crystal  symmetry  method  remark  excess enthalpy over a mechanical mixture of P6̄m2 Sr₂Zn₃Al and P6̄m2 Sr₂Hg₃Al [meV per atom]
Sr₂Zn₂HgAl  P6̄m2  r2SCAN  doubtful: the cell and its end members may not have kept one structure  -9.951